DFT results

lithium hafnium chloride (Li₂HfCl₆) (R3̄, #148); optB88-vdW (remark: without LO-TO splitting); top zone-centre optical mode 323 cm-1